rev-vdW-DF2 predicts that the elementary step BHCl* + * → BH* + Cl* on Rh(100) has a B-Cl bond length in the transition state (breaking bond) of 2.25 Å, a magnitude of the imaginary frequency at the transition state in the rigid-slab approximation of 187 cm-1, a q_ads(TS), net Bader charge of -0.07 e and a ZPE correction to the forward barrier of -0.01 eV.